{"compound": "FeAsSe", "space_group": "P21/c", "system": "(110) surface, 11.8 Å film", "method": "MACE-MPA-0 (machine-learned potential)", "surface energy [J/m²]": 1.3}
{"compound": "Ba2CaCu2ZnO6 (101)", "space_group": "P4/mmm, tetragonal", "system": "7.3 Å film", "method": "DFT (PBEsol)", "surface energy [J/m²]": 0.7}
{"compound": "lanthanum cobaltate (100)", "space_group": "Pnma, orthorhombic", "system": "5.3 Å film", "method": "HSE06 hybrid DFT", "remark": "doubtful: it includes the strain energy of another functional's geometry", "surface energy [J/m²]": 1.4}
{"compound": "Mg5Rh6Bi", "space_group": "Cmmm", "system": "(010) surface, 6.6 Å film", "method": "N12", "remark": "doubtful: it includes the strain energy of another functional's geometry", "surface energy [J/m²]": 1.8}
{"compound": "iridium monoboride (010)", "space_group": "Pnma, orthorhombic", "system": "7.6 Å film", "method": "PET-MAD-S 1.6 (machine-learned potential)", "surface energy [J/m²]": 2.5}
{"compound": "SrSn2Te3 (11-20)", "space_group": "P-3m1, trigonal", "system": "11.3 Å film", "method": "DFT-LDA", "remark": "doubtful: it includes the strain energy of another functional's geometry", "surface energy [J/m²]": 0.5}
{"compound": "AgCu5Zn4 (101)", "space_group": "P4/mmm, tetragonal", "system": "11.4 Å film", "method": "HSE12s", "remark": "doubtful: it includes the strain energy of another functional's geometry", "surface energy [J/m²]": 1.3}
{"compound": "Sc3AgIn2 (110)", "space_group": "P4/mmm, tetragonal", "system": "7.1 Å film", "method": "HISS", "remark": "doubtful: it includes the strain energy of another functional's geometry", "surface energy [J/m²]": 1.1}